Fe5Co2Pd2Ni (P4/mmm), Cr substituting for Fe (next to 4 Co, 4 Fe and 4 Pd), 20% Cr by PBEsol → DOS near EF (about ±0.4 eV) 1.005 states/eV per atom, spin polarization around the Fermi energy -30.20 %, cell spin magnetic moment 14.21 Bohr magnetons, maximum local spin moment 2.776 Bohr magnetons
WMo2O8, neutral W-on-Mo antisite in a sheet, 33-atom cell by optPBE-vdW → DOS near EF (about ±0.4 eV) 0.281 states/eV per atom
Mg6YAg4 (P-6m2), Au replacing Mg (4-fold site), 1 in 18 by HSE06 → DOS near EF (about ±0.4 eV) 0.360 states/eV per atom
NbNi5 (F-43m) by r²SCAN → DOS near EF (about ±0.4 eV) 0.889 states/eV per atom
Y5Si3 (P63/mcm), Ba substituting for Y (15-fold site), 1 in 20 by r²SCAN → DOS near EF (about ±0.4 eV) 0.586 states/eV per atom
Sr3Ta2TiO9 (P-3m1) by HSE06 → DOS near EF (about ±0.4 eV) 0.189 states/eV per atom, Voigt–Reuss–Hill shear modulus 100.2 GPa, Hill-averaged Young's modulus 255.8 GPa, elastic tensor component C11 317.2 GPa, elastic tensor component C12 117.5 GPa, elastic tensor component C13 137.4 GPa
CrB-type WB, Re replacing W, 1 in 14 by HSE06 → DOS near EF (about ±0.4 eV) 0.303 states/eV per atom
La6SnGe (P4/mmm), neutral Ge vacancy, 32-atom cell by optB88-vdW → DOS near EF (about ±0.4 eV) 1.245 states/eV per atom
Mg8LaZn4 (C2/m) by r²SCAN+SOC → DOS near EF (about ±0.4 eV) 0.335 states/eV per atom
Sc2TeSe (P63/mmc), Cl substituting for Te, 1 in 8 by PBEsol → DOS near EF (about ±0.4 eV) 0.488 states/eV per atom
Ir2CuZn5 (I4/mmm), neutral Cu-on-Zn antisite (next to 4 Ir and 8 Zn), 32-atom cell by PBEsol → DOS near EF (about ±0.4 eV) 0.323 states/eV per atom
Hf5In (P4/mmm) by optB88-vdW → DOS near EF (about ±0.4 eV) 1.095 states/eV per atom
HfTi2Si2 (P4/mbm), neutral antisite Hf on the Ti sublattice, 30-atom cell by HISS → DOS near EF (about ±0.4 eV) 0.493 states/eV per atom
Sc4IrAl3 (Pmmm), neutral Al vacancy (next to 4 Al, 2 Ir and 8 Sc), 32-atom cell by r²SCAN+SOC → DOS near EF (about ±0.4 eV) 0.418 states/eV per atom
beta-TiCu4 (100), 6.7 Å film by r²SCAN+D3(BJ) → DOS near EF (about ±0.4 eV) 0.609 states/eV per atom
Pt7Cu (Fm-3m) by WC → DOS near EF (about ±0.4 eV) 1.172 states/eV per atom
TiMnIr2Co2Al2 (P-4m2), neutral antisite Co on the Ti sublattice, 32-atom cell by SCAN+rVV10 → DOS near EF (about ±0.4 eV) 0.261 states/eV per atom, spin polarization around the Fermi energy 53.63 %, cell spin magnetic moment 25 Bohr magnetons, maximum local spin moment 3.413 Bohr magnetons
NiAu2Sb6 (P-31m), neutral Sb interstitial, 27-atom cell by MS-B86bl → DOS near EF (about ±0.4 eV) 0.495 states/eV per atom
Fe2Pt3Ni3 (Pmmm), neutral antisite Ni on the Fe sublattice, 32-atom cell by PBEsol → DOS near EF (about ±0.4 eV) 1.012 states/eV per atom, spin polarization around the Fermi energy -40.93 %, cell spin magnetic moment 34.49 Bohr magnetons, maximum local spin moment 3.096 Bohr magnetons
La2Ni4AgP3 (P-4m2), neutral La vacancy, 30-atom cell by r²SCAN → DOS near EF (about ±0.4 eV) 0.556 states/eV per atom
Au3GaAl2 (P2_1/m), neutral antisite Al on the Ga sublattice, 24-atom cell by r²SCAN → DOS near EF (about ±0.4 eV) 0.256 states/eV per atom
AlB2-type TaB2 (P6/mmm), Y substituting for Ta, 12.5% Y by HSE06 → DOS near EF (about ±0.4 eV) 0.260 states/eV per atom
La2Pt3Zn2 (P2_1/m), neutral La vacancy (12-fold site), 28-atom cell by AM05 → DOS near EF (about ±0.4 eV) 0.443 states/eV per atom
YScTi2V2Ir4 (C222) by r²SCAN → DOS near EF (about ±0.4 eV) 0.730 states/eV per atom, Voigt–Reuss–Hill shear modulus 47.91 GPa, Hill-averaged Young's modulus 131.6 GPa, ΔE_mix vs. I-4m2 YTiVIr2 and I-4m2 ScTiVIr2 3.169 meV/atom, Poisson's ratio from the Hill-averaged bulk and shear moduli 0.373, longitudinal wave speed cL in a polycrystal 4.849 km s⁻¹